Calculated properties

| Crystal | Symmetry | Functional | Average volume per atom [Å3/atom] |
|---|---|---|---|
| TmLi$_{2}$In | Fm$\bar{3}$m, #225 | MACE-MPA-0 (machine-learned potential) | 19.7 |